First-principles data

strontium scandate (C2/m) by evGW0@r²SCAN → calculated energy gap 5.15 eV
Pt2MoTeSe5 (Cm) by MACE-MPA-0 (machine-learned potential) (remark: doubtful: it relaxed to a cell whose proportions differ from the given one's by over 8%) → bulk modulus B 27 GPa